Computed values

1. Sc2O3 (P63/mmc): HSE06 calculated density 3.752 g/cm3, average nearest-neighbor distance ⟨d_NN⟩ 2.059 angstrom, cell parameter a 3.402 angstrom, c 12.18 angstrom, avg. 1NN shell distance (Sc site) 2.107 angstrom; vs lab value: Sc2O3 (Ia-3): density = 3.864 g/cm³ (powder, given as specific gravity)
2. CaMgY4O8 (Amm2): r²SCAN+D3(BJ) mean atomic volume 13.5 Å3/atom